Computed values

[PBEsol on r2SCAN+rVV10 geometries] short-circuited Al(111)/wurtzite Al0.67Sc0.33N(0001)/Al(111) capacitor, 8 cation planes thick, ordered alloy with zigzag chains of the rarer cation, fcc Al strained to fit the film, abrupt single-domain model, with 1/3 H added for each outermost cation at its top interface, at the top electrode (remark: the same calculation in r2SCAN+rVV10 missed its lab check; an electrode reconstructed; includes any change in the interface's bonding): change in the electron barrier on polarization switching (pointing away from the electrode minus toward it) = 0.13 eV